Within PET-OMat-S (machine-learned potential), TaHf2NbC4 [Pmmm] is found to have a ΔH$_{f}$ of 0.10 eV atom⁻¹.
Sr3ZrTi2O9 [Cmmm] (-0.75% biaxial strain in the (001) plane) was studied in r²SCAN, where its distance from Ti to its farthest first-shell neighbor equals 2.017 Å and its strain perpendicular to the (001) plane equals 0.422 %.